Computed values

- orthorhombic SnPd3Ba in Imma, #74: DFT-r2SCAN g(EF) 0.43 per eV per atom
- orthorhombic Ru3WSc2 in Cmmm, #65: DFT-r2SCAN g(EF) 0.26 per eV per atom